formula	space group	case	theory	remark	direct multiphonon electron capture cross-section at 450 K, charge state +1 [cm²]
diamond cubic Si	Fd-3m	interstitial Cr, net spin 5 μB at charge +1 and 4 μB at charge 0	HSE06 + one-dimensional multiphonon theory	one charge would lose its carrier to a band; depends on the cell's size; such values missed their lab check badly, and real capture can be far faster	2.9e-14